Ge3 S1 Se3 Sn3 Te2 in Cm, no. 8 by SG4 (remark: doubtful: it includes the strain energy of another functional's geometry) -> E_form -0.29 eV/atom